The reaction Ge-H* + PH3 → Ge-PH2* + H2 on Ge(100)-(2×1) with two H per dimer, one on each dimer atom (in-plane cell area 1.28 nm², pressure of the gas 10 Pa) was studied in transition-state theory on HSE06-D3(BJ)//r²SCAN+rVV10 (remark: r2SCAN+rVV10 missed its lab check on sticking probabilities; with estimated vibrations), where its log10 of the net rate per site in s⁻¹ at 150 °C, for this reaction in the absence of competing ones equals -20.0, its log10 of the net rate per site in s⁻¹ at 250 °C, for this reaction in the absence of competing ones equals -15.9, its log10 of the net rate per site in s⁻¹ at 350 °C, for this reaction in the absence of competing ones equals -13.1 and its log10 of the net rate per site in s⁻¹ at 450 °C, for this reaction in the absence of competing ones equals -11.0.

TaIrTe4 (Pmn21) (r2SCAN structure, axes a < b < c) was studied in PBEsol + Boltzmann transport with a constant mean free path (remark: not checked against measurements; without dispersion, so weakly bound layers or chains may lie too far apart; its Fermi surface is small, so slight doping could change this greatly), where its orbital MR (B ⊥ I, Bλ = 100 T nm, three-axis average) equals 4.9 %, its orbital MR (B ⊥ I, Bλ = 1000 T nm, three-axis average) equals 150 %, its orbital contribution to the longitudinal magnetoresistance at Bλ = 100 T nm, averaged over x, y and z equals 1.8 % and its orbital contribution to the longitudinal magnetoresistance at Bλ = 1000 T nm, averaged over x, y and z equals 14 %.

a free-standing (100) slab of tetragonal (P42/nmc) Hf0.5Zr0.5O2 with 8 cation layers (indices defined for lattice constants 3.6, 3.6, 5.2 Å, hafnium and zirconium occupying alternate planes, double-sided adsorption with 5 H2O per side in a 37 Å² cell) was studied in r²SCAN+rVV10 (remark: not checked against measurements; some molecules are loosely bound and turn easily; sensitive to the arrangement of H), where its layer-resolved ECoN, cation layer 7 from the higher-E_vac surface equals 7.1 and its layer-resolved ECoN, cation layer 8 from the higher-E_vac surface equals 6.3.

wurtzite ZnO with Mg on 50% of the cation sites, with the dopants confined to every second basal plane (stress-free, Zn24Mg24O48 cell, single domain) was studied in LDA (remark: the same calculation in r2SCAN+rVV10 missed its lab check), where its piezoelectric strain coefficient d33 equals 18.1 pm/V, its piezoelectric strain coefficient d31 equals -7.8 pm/V, its piezoelectric strain coefficient d15 equals -10.6 pm/V and its effective d33,f of a film clamped by its substrate, along c equals 8.75 pm/V.